Calculated properties

1. lanthanum aluminum nitride La$_{2}$AlN$_{3}$ [C2/c, monoclinic]: HSE calculated least direct gap 2.62 eV, calculated band gap with spin-orbit coupling 2.57 eV
2. sodium copper manganese oxide NaCu$_{3}$Mn$_{4}$O$_{12}$ [Im$\bar{3}$, cubic], (100) surface: r²SCAN surface energy 1.36 J/m²
3. titanium tungsten carbide Ti$_{3}$W$_{10}$C$_{13}$ [P6$_{3}$/mmc, hexagonal]: r²SCAN formation energy -0.38 eV per atom
4. magnesium indium sulfide [Pnma, orthorhombic]: r²SCAN density 4.06 g/cm³, energy above competing phases 62 meV/atom, cohesive energy 3.59 eV/atom [experiment: MgIn2S4 (spinel, Fd-3m): density = 4.132 g/cm³ (X-ray density)]
5. niobium palladium telluride Nb$_{5}$Pd$_{5}$Te$_{2}$ [P$\bar{4}$m2, tetragonal]: r²SCAN volume 19.8 Å³ per atom
6. W$_{7}$TaMnSr$_{7}$O$_{32}$ [P1, triclinic]: r2SCAN+U+rVV10 volume 13.9 Å³ per atom
7. SnGe4O9 [C2], (100) surface: r²SCAN ionization potential 6.35 eV
8. tungsten molybdenum oxide WMoO$_{6}$ [P$\bar{1}$, triclinic]: HSE calculated band gap 3.03 eV